Simulation summary

We ran DFT (r2SCAN) on a BiKO₂(010) slab (space group C2/c) (terminated by K over Bi) and found that its tensile surface stress averaged over directions is 0.6 N/m.

We ran DFT (r2SCAN) on a neutral Be vacancy in Be₂GeSiAs₄ (space group I4̄) (2a site (0, 0, 0), Be-rich conditions) and found that its defect formation energy is 2.67 eV.

We ran DFT (r2SCAN) on a rock-salt TiN(100) slab (space group Fm3̄m) (terminated by TiN over TiN) and found that its surface energy is 1.52 J/m2.

We ran DFT (r2SCAN) on a CuBaN(100) slab (space group C2/c) (terminated by Cu over Ba and, on the other side, terminated by Ba over N) and found that its mean surface energy is 1.04 J/m² and its mean tensile surface stress averaged over directions is 0.2 N/m.

When a NbCa₆O₈(111) slab (space group Fm3̄m) (terminated by half a layer of Ca over O, from the bulk band edges) is calculated with hybrid DFT (HSE06), the ionization energy is 3.63 eV.

When a ThCrS₃(001) slab (space group Pnma) (terminated by Th over 2 S, from the bulk band edges) is calculated with DFT (r2SCAN), the ionization energy is 3.79 eV.

When a neutral Sc vacancy in ScBi₃S₆ (space group R3̄) (Wyck. 3b, frac. coords. 0 0 0.5, Sc-rich environment) is calculated with r2SCAN+rVV10, the defect formation energy is 7.52 eV.

When Zn-site Li in chalcopyrite ZnGeAs₂ is calculated with hybrid DFT (HSE06), the transition level above valence band (0/-1) is 0.01 eV and the transition level below conduction band (0/-1) is 1.02 eV.